Simulation summary

Q: What does r2SCAN give for RhPd3Si2 (space group Pn-3m)?
A: The magnetic moment is 0.00 μB/atom.

Task: estimate the r2SCAN result for cubic nickel germanide (space group Pm-3m, #221).
Answer: magnetic moment 0.00 μB/atom

Q: What does r2SCAN give for triclinic TcW$_8$Lu$_{14}$CaO$_{48}$ (space group P1, #1)?
A: The magnetic moment is 0.00 μB/atom.

Q: What does r2SCAN give for Ti19C16O4 (space group P-3m1)?
A: The magnetic moment is 0.00 μB/atom.

Q: What does HSE06+D3 give for tetragonal AlLiRb$_2$As$_2$ (space group P-4m2, #115)?
A: The magnetic moment is 0.00 μB/atom.

Q: What does r2SCAN give for tetragonal Be$_2$PCl (space group I-42d, #122)?
A: The magnetic moment is 0.00 μB/atom.

Q: What does r2SCAN give for ZrWMo (space group Imma)?
A: The magnetic moment is 0.00 μB/atom.

Q: What does r2SCAN give for Zr5ZnPb3 (space group P63/mcm)?
A: The magnetic moment is 0.00 μB/atom.

Task: estimate the r2SCANh result for monoclinic Al$_3$BeLiSi$_{33}$C$_{36}$ (space group Cm, #8).
Answer: magnetic moment 0.00 μB/atom

Task: estimate the r2SCAN+rVV10 result for hexagonal thorium disilicide (space group P6/mmm, #191).
Answer: magnetic moment 0.00 μB/atom

Q: What does HSEsol give for orthorhombic Mg$_{31}$GeTe$_{24}$S$_8$ (space group Cmm2, #35)?
A: The magnetic moment is 0.00 μB/atom.

Q: What does r2SCAN+rVV10 give for orthorhombic AlBe$_2$SbTe$_2$ (space group Pmmm, #47)?
A: The magnetic moment is 0.00 μB/atom.

Task: estimate the r2SCAN+U result for orthorhombic Ni$_3$O$_4$ (space group Cmmm, #65).
Answer: magnetic moment 0.00 μB/atom

Task: estimate the r2SCAN result for BaSi3O7 (space group Ama2).
Answer: magnetic moment 0.00 μB/atom

Q: What does r2SCAN give for rhombohedral Bi$_6$SeO$_{12}$ (space group R-3, #148)?
A: The magnetic moment is 0.00 μB/atom.

Q: What does r2SCAN give for Li31Cu(CN2)16 (space group I-42m)?
A: The magnetic moment is 0.00 μB/atom.

Task: estimate the r2SCAN+rVV10 result for monoclinic Ga$_2$Se$_5$ (space group C2, #5).
Answer: magnetic moment 0.00 μB/atom

Q: What does PBEsol give for cubic ZrBiBaKO$_6$ (space group F-43m, #216)?
A: The magnetic moment is 0.00 μB/atom.

Task: estimate the r2SCAN+rVV10 result for LiCuGaAlS4 (space group I-4).
Answer: magnetic moment 0.00 μB/atom

Q: What does r2SCAN give for Ag2MgGeS4 (space group I-42m)?
A: The magnetic moment is 0.00 μB/atom.

Task: estimate the optB88-vdW result for triclinic VNbHg$_2$O$_6$ (space group P1, #1).
Answer: magnetic moment 0.00 μB/atom

Task: estimate the r2SCAN result for cubic BiY$_3$S$_6$ (space group Ia-3, #206).
Answer: magnetic moment 0.00 μB/atom

Task: estimate the HSE06 result for Ge4Se3S (space group Pmn21).
Answer: magnetic moment 0.00 μB/atom

Q: What does r2SCAN give for W2IrN (space group P-6m2)?
A: The magnetic moment is 0.00 μB/atom.